Calculated properties

WSi2 in #139, boron-vacancy pair (B_i–V_W), in a hole beside the vacant site; RPBE (remark: not checked against measurements); formation energy relative to that of off-center B on W's site -0.36 eV; formation energy relative to the most stable B site in the extreme W-rich limit, where a native defect has zero formation energy 6.91 eV; formation energy relative to the most stable B site in the extreme Si-rich limit, where a native defect has zero formation energy 0.00 eV; formation energy above that of the most favorable B site, for chemical potentials at the middle of their allowed range 3.27 eV